Calculated properties

thermal ALD of ruthenium on Ru(0001) with [RuCl₂(CO)₃]2 as the precursor and HCOOH as the co-reactant, doses: 10 Pa for 2 s then 100 Pa for 10 s, with 5 s purges / a mean-field microkinetic model on r²SCAN+rVV10//rev-vdW-DF2 (worse than guessing on published processes) (remark: this model missed its lab check; the model has no sink for the precursor's carbon, so any that stays limits growth; self-limited growth) / net Ru growth per cycle (300 °C): 0.20 atoms/nm²